DFT results

crystal & case & theory & remark & result \\
\hline
solid Al(PMe3)Cl3 & molecular solid crystallizing in P21/m, primitive cell containing 2 formula units & PBE0-D4//rev-vdW-DF2 & the same calculation in rev-vdW-DF2 missed its lab check on differences between like compounds & sublimation energy excluding zero-point and thermal contributions 105.2 kJ/mol; ΔH_sub(298 K) 100.4 kJ/mol; D4 dispersion correction to the static sublimation energy 80.2 kJ/mol \\
sublimation In2(C6H9F3NO)2(Me)4(s) → In2(C6H9F3NO)2(Me)4(g) (C6H9F3NO has SMILES CC(C)(C)N=C([O-])C(F)(F)F) & molecular crystal, P21/c, Z = 2 per primitive cell, hypothetical packing taken from the Al analogue, ordered model of a disordered structure & r2SCAN+rVV10//rev-vdW-DF2 & the same calculation in rev-vdW-DF2 missed its lab check on differences between like compounds & sublimation energy excluding zero-point and thermal contributions 135.4 kJ/mol; estimated sublimation enthalpy ΔH_sub at 298 K (static ΔE_sub − 2RT) 130.4 kJ/mol \\
phase change BiI3 (solid) → BiI3 (gas) & layer structure, SG R-3, 2 f.u./primitive cell & rev-vdW-DF2 & this method missed its lab check on differences between like compounds; this functional's sublimation energies depend on the pseudopotentials & sublimation energy excluding zero-point and thermal contributions 155.7 kJ/mol; ΔH_sub(298 K) 150.8 kJ/mol \\
the sublimation 2 Pr(C2H12B2N)3(s) → Pr2B12C12H72N6(g) (C2H12B2N has SMILES [BH3-][N+]([BH3-])(C)C) & chain structure, space group P21/c, 4 formula units per primitive cell & rev-vdW-DF2 & this method missed its lab check on differences between like compounds; this functional's sublimation energies depend on the pseudopotentials & sublimation energy excluding zero-point and thermal contributions 198.4 kJ/mol; estimated sublimation enthalpy ΔH_sub at 298 K (static ΔE_sub − 2RT) 193.5 kJ/mol \\
solid Zr(C9H18N2O)2 (C9H18N2O has SMILES CC1(C)C[N-]CCOCC[N-]C1) & molecular solid crystallizing in P21/c, primitive cell containing 4 formula units & rev-vdW-DF2 & this method missed its lab check on differences between like compounds; this functional's sublimation energies depend on the pseudopotentials & sublimation energy excluding zero-point and thermal contributions 143.1 kJ/mol; estimated sublimation enthalpy ΔH_sub at 298 K (static ΔE_sub − 2RT) 138.2 kJ/mol; negative of the intermolecular lattice energy 148.1 kJ/mol; molecular relaxation energy (gas-phase minimum minus isolated molecule at its crystal geometry) -5.0 kJ/mol \\
sublimation 1/2 Al2(NEt2)2H4(s) → AlC4H12N(g) & molecular solid crystallizing in P21/c, primitive cell containing 2 formula units & PBE0-D4//rev-vdW-DF2 & the same calculation in rev-vdW-DF2 missed its lab check on differences between like compounds & sublimation energy excluding zero-point and thermal contributions 165.0 kJ/mol; ΔH_sub(298 K) 158.8 kJ/mol \\
solid Zr(C7H14NO)4 (C7H14NO has SMILES CC(C)N=C([O-])C(C)C) & molecular crystal, space group P-1, 4 formula units per primitive cell & r2SCAN+rVV10//rev-vdW-DF2 & the same calculation in rev-vdW-DF2 missed its lab check on differences between like compounds & sublimation energy excluding zero-point and thermal contributions 162.8 kJ/mol; estimated sublimation enthalpy ΔH_sub at 298 K (static ΔE_sub − 2RT) 157.8 kJ/mol \\
solid La(C13H23)3 (C13H23 has SMILES C=C(C=C([CH2-])C(C)(C)C)C(C)(C)C) & molecular solid crystallizing in P-1, primitive cell containing 2 formula units & r2SCAN+rVV10//rev-vdW-DF2 & the same calculation in rev-vdW-DF2 missed its lab check on differences between like compounds & sublimation energy excluding zero-point and thermal contributions 176.5 kJ/mol; estimated sublimation enthalpy ΔH_sub at 298 K (static ΔE_sub − 2RT) 171.5 kJ/mol \\
crystalline Ru(C6H4F3S)(C5H5) & molecular solid crystallizing in P-1, primitive cell containing 2 formula units & r2SCAN+rVV10//rev-vdW-DF2 & the same calculation in rev-vdW-DF2 missed its lab check on differences between like compounds & sublimation energy excluding zero-point and thermal contributions 103.6 kJ/mol; ΔH_sub(298 K) 97.9 kJ/mol \\
solid Sn(C7H15N2O)2 (C7H15N2O has SMILES CN(C)C([O-])=NC(C)(C)C) & molecular solid crystallizing in P-1, primitive cell containing 2 formula units & r2SCAN-D4//rev-vdW-DF2 & the same calculation in rev-vdW-DF2 missed its lab check on differences between like compounds & sublimation energy excluding zero-point and thermal contributions 112.4 kJ/mol; ΔH_sub(298 K) 107.4 kJ/mol; D4 dispersion correction to the static sublimation energy 74.0 kJ/mol \\
the sublimation 2 Be(BH4)2(s) → Be2B4H16(g) & chain structure, space group I41cd, 8 formula units per primitive cell & r2SCAN-D4//rev-vdW-DF2 & the same calculation in rev-vdW-DF2 missed its lab check on differences between like compounds & sublimation energy excluding zero-point and thermal contributions 99.2 kJ/mol; ΔH_sub(298 K) 93.0 kJ/mol \\
solid Sc(hfac)3 & molecular crystal, space group P-3, 6 formula units per primitive cell, hypothetical packing copied from the Mo analogue & PBE0-D4//rev-vdW-DF2 & the same calculation in rev-vdW-DF2 missed its lab check on differences between like compounds & sublimation energy excluding zero-point and thermal contributions 111.7 kJ/mol; ΔH_sub(298 K) 106.1 kJ/mol; D4 dispersion correction to the static sublimation energy 135.4 kJ/mol \\
solid Ni(C7H14NS2)2 (C7H14NS2 has SMILES CCCN(CCC)C(=S)[S-]) & molecular crystal, space group P-1, 2 formula units per primitive cell, an ordered model of a disordered crystal & rev-vdW-DF2 & this method missed its lab check on differences between like compounds; this functional's sublimation energies depend on the pseudopotentials & sublimation energy excluding zero-point and thermal contributions 184.7 kJ/mol; ΔH_sub(298 K) 181.4 kJ/mol; negative of the intermolecular lattice energy 193.1 kJ/mol; molecular relaxation energy (gas-phase minimum minus isolated molecule at its crystal geometry) -8.4 kJ/mol \\
solid Ga(CH6N2)(Me)3 (CH6N2 has SMILES CNN) & molecular solid crystallizing in P21/c, primitive cell containing 4 formula units & PBE0-D4//rev-vdW-DF2 & the same calculation in rev-vdW-DF2 missed its lab check on differences between like compounds & sublimation energy excluding zero-point and thermal contributions 90.2 kJ/mol; ΔH_sub(298 K) 85.1 kJ/mol; D4 dispersion correction to the static sublimation energy 64.3 kJ/mol \\
sublimation 1/2 Hf2(hmds)2(NMe2)4Cl2(s) → HfC10ClH30N3Si2(g) & molecular solid crystallizing in C2/c, primitive cell containing 2 formula units & rev-vdW-DF2 & this method missed its lab check on differences between like compounds; this functional's sublimation energies depend on the pseudopotentials & sublimation energy excluding zero-point and thermal contributions 121.3 kJ/mol; estimated sublimation enthalpy ΔH_sub at 298 K (static ΔE_sub − 2RT) 116.3 kJ/mol \\
the sublimation 1/2 Zn2(C11H17)2(s) → ZnC11H17(g) (C11H17 has SMILES CCc1c(C)c(C)[c-](C)c1C) & molecular crystal, space group P-1, 2 formula units per primitive cell & PBE0-D4//rev-vdW-DF2 & the same calculation in rev-vdW-DF2 missed its lab check on differences between like compounds & sublimation energy excluding zero-point and thermal contributions 224.3 kJ/mol; estimated sublimation enthalpy ΔH_sub at 298 K (static ΔE_sub − 2RT) 219.4 kJ/mol \\
solid In(C9H11F6N2O)(Me)2 (C9H11F6N2O has SMILES CN(C)CCN=C(C=C([O-])C(F)(F)F)C(F)(F)F) & molecular crystal, space group P21/c, 4 formula units per primitive cell, an ordered model of a disordered crystal & r2SCAN+rVV10//rev-vdW-DF2 & the same calculation in rev-vdW-DF2 missed its lab check on differences between like compounds & sublimation energy excluding zero-point and thermal contributions 122.9 kJ/mol; ΔH_sub(298 K) 117.0 kJ/mol \\
sublimation Al(tmeda)H3(s) → Al(tmeda)H3(g) & structural motif: chains, space group: P21/c, formula units per primitive cell: 4 & r2SCAN-D4//rev-vdW-DF2 & the same calculation in rev-vdW-DF2 missed its lab check on differences between like compounds & sublimation energy excluding zero-point and thermal contributions 114.6 kJ/mol; ΔH_sub(298 K) 107.3 kJ/mol; D4 dispersion correction to the static sublimation energy 41.3 kJ/mol \\
solid Ru(C5Me5)(C10H11) (C10H11 has SMILES [CH2-]C(C)=Cc1ccccc1) & molecular solid crystallizing in P21/c, primitive cell containing 4 formula units & r2SCAN-D4//rev-vdW-DF2 & the same calculation in rev-vdW-DF2 missed its lab check on differences between like compounds & sublimation energy excluding zero-point and thermal contributions 107.2 kJ/mol; estimated sublimation enthalpy ΔH_sub at 298 K (static ΔE_sub − 2RT) 102.2 kJ/mol; D4 dispersion correction to the static sublimation energy 75.5 kJ/mol \\
crystalline Zr(NO3)4 & molecular solid, space group: P21/c, formula units per primitive cell: 4, packing: hypothetical, from the Ti analog & r2SCAN-D4//rev-vdW-DF2 & the same calculation in rev-vdW-DF2 missed its lab check on differences between like compounds & sublimation energy excluding zero-point and thermal contributions 83.2 kJ/mol; ΔH_sub(298 K) 77.7 kJ/mol; D4 dispersion correction to the static sublimation energy 43.9 kJ/mol \\
solid Zr(C17H29)(C7H7) (C17H29 has SMILES CC(C)c1c[c-](C(C)C)c(C(C)C)c1C(C)C, C7H7 has SMILES C1=CC=C[CH-]C=C1) & molecular solid crystallizing in P21/c, primitive cell containing 4 formula units & r2SCAN+rVV10//rev-vdW-DF2 & the same calculation in rev-vdW-DF2 missed its lab check on differences between like compounds & sublimation energy excluding zero-point and thermal contributions 140.7 kJ/mol; estimated sublimation enthalpy ΔH_sub at 298 K (static ΔE_sub − 2RT) 135.7 kJ/mol \\
solid Al(C9H11F6N2O)(Me)2 (C9H11F6N2O has SMILES CN(C)CCN=C(C=C([O-])C(F)(F)F)C(F)(F)F) & molecular crystal, P21/c, Z = 4 per primitive cell, hypothetical packing taken from the In analogue, ordered model of a disordered structure & PBE0-D4//rev-vdW-DF2 & the same calculation in rev-vdW-DF2 missed its lab check on differences between like compounds & sublimation energy excluding zero-point and thermal contributions 89.9 kJ/mol; ΔH_sub(298 K) 83.9 kJ/mol; D4 dispersion correction to the static sublimation energy 90.7 kJ/mol \\
solid Ti(C7H10FSi)Cl3 (C7H10FSi has SMILES C[Si](C)(F)[c-]1cccc1) & molecular solid crystallizing in P-1, primitive cell containing 4 formula units & PBE0-D4//rev-vdW-DF2 & the same calculation in rev-vdW-DF2 missed its lab check on differences between like compounds & sublimation energy excluding zero-point and thermal contributions 98.6 kJ/mol; estimated sublimation enthalpy ΔH_sub at 298 K (static ΔE_sub − 2RT) 93.6 kJ/mol; D4 dispersion correction to the static sublimation energy 94.2 kJ/mol \\
solid In(iPr-guan)(NMe2)2 & molecular solid, space group: P21/c, formula units per primitive cell: 4, packing: hypothetical, from the Ga analog & r2SCAN-D4//rev-vdW-DF2 & the same calculation in rev-vdW-DF2 missed its lab check on differences between like compounds; the real compound may be bridged, and far less volatile & sublimation energy excluding zero-point and thermal contributions 107.6 kJ/mol; estimated sublimation enthalpy ΔH_sub at 298 K (static ΔE_sub − 2RT) 102.7 kJ/mol; D4 dispersion correction to the static sublimation energy 68.8 kJ/mol \\
solid Ca(hmds)2(tmeda) & molecular solid, space group: C2/c, formula units per primitive cell: 2, packing: hypothetical, from the Sr analog & r2SCAN-D4//rev-vdW-DF2 & the same calculation in rev-vdW-DF2 missed its lab check on differences between like compounds & sublimation energy excluding zero-point and thermal contributions 143.6 kJ/mol; estimated sublimation enthalpy ΔH_sub at 298 K (static ΔE_sub − 2RT) 138.7 kJ/mol; D4 dispersion correction to the static sublimation energy 93.9 kJ/mol \\
solid Mn(CO)4(NO) & molecular crystal, space group C2/c, 2 formula units per primitive cell & PBE0-D4//rev-vdW-DF2 & the same calculation in rev-vdW-DF2 missed its lab check on differences between like compounds; the crystal's bond lengths may be wrong, to judge by measurements & sublimation energy excluding zero-point and thermal contributions 61.8 kJ/mol; ΔH_sub(298 K) 57.0 kJ/mol; D4 dispersion correction to the static sublimation energy 66.3 kJ/mol \\
solid Mo(C8H12Ge)(CO)3 (C8H12Ge has SMILES [CH2-][Ge]([CH3])([CH3])[c]1cc[cH-]c1) & molecular crystal, space group P-1, 4 formula units per primitive cell & PBE0-D4//rev-vdW-DF2 & the same calculation in rev-vdW-DF2 missed its lab check on differences between like compounds & sublimation energy excluding zero-point and thermal contributions 93.6 kJ/mol; estimated sublimation enthalpy ΔH_sub at 298 K (static ΔE_sub − 2RT) 88.6 kJ/mol; D4 dispersion correction to the static sublimation energy 102.3 kJ/mol \\
solid Ru(C9H12)(C10H8) (C9H12 has SMILES C1=CC2CC=CC(C1)C2, C10H8 has SMILES c1ccc2ccccc2c1) & molecular solid crystallizing in P-1, primitive cell containing 2 formula units & r2SCAN+rVV10//rev-vdW-DF2 & the same calculation in rev-vdW-DF2 missed its lab check on differences between like compounds & sublimation energy excluding zero-point and thermal contributions 128.5 kJ/mol; ΔH_sub(298 K) 123.6 kJ/mol \\
solid Al(C7H11N2)(Me)2 (C7H11N2 has SMILES CN(C)Cc1ccc[n-]1) & molecular solid crystallizing in P21/c, primitive cell containing 4 formula units & r2SCAN-D4//rev-vdW-DF2 & the same calculation in rev-vdW-DF2 missed its lab check on differences between like compounds & sublimation energy excluding zero-point and thermal contributions 92.5 kJ/mol; estimated sublimation enthalpy ΔH_sub at 298 K (static ΔE_sub − 2RT) 87.5 kJ/mol; D4 dispersion correction to the static sublimation energy 49.9 kJ/mol \\
solid Bi(iPr)3 & molecular crystal, space group Pc, 2 formula units per primitive cell & rev-vdW-DF2 & this method missed its lab check on differences between like compounds; this functional's sublimation energies depend on the pseudopotentials & sublimation energy excluding zero-point and thermal contributions 82.6 kJ/mol; estimated sublimation enthalpy ΔH_sub at 298 K (static ΔE_sub − 2RT) 77.6 kJ/mol; negative of the intermolecular lattice energy 85.2 kJ/mol; molecular relaxation energy (gas-phase minimum minus isolated molecule at its crystal geometry) -2.7 kJ/mol \\
sublimation 1/2 Nb2(C6H7P)4Cl8(s) → NbC12Cl4H14P2(g) (C6H7P has SMILES Pc1ccccc1) & crystalline molecular solid, Pbca phase, Z = 4 per primitive cell & r2SCAN-D4//rev-vdW-DF2 & the same calculation in rev-vdW-DF2 missed its lab check on differences between like compounds & sublimation energy excluding zero-point and thermal contributions 175.0 kJ/mol; estimated sublimation enthalpy ΔH_sub at 298 K (static ΔE_sub − 2RT) 170.0 kJ/mol \\
solid Zn(C7H9N)2(C5H9OS)2 (C7H9N has SMILES Cc1cncc(C)c1, C5H9OS has SMILES CC(C)(C)C(=O)[S-]) & molecular crystal, sp. gr. P-1, Z_prim = 2, one ordered configuration of the disordered crystal & r2SCAN-D4//rev-vdW-DF2 & the same calculation in rev-vdW-DF2 missed its lab check on differences between like compounds & sublimation energy excluding zero-point and thermal contributions 175.9 kJ/mol; estimated sublimation enthalpy ΔH_sub at 298 K (static ΔE_sub − 2RT) 171.0 kJ/mol; D4 dispersion correction to the static sublimation energy 109.2 kJ/mol \\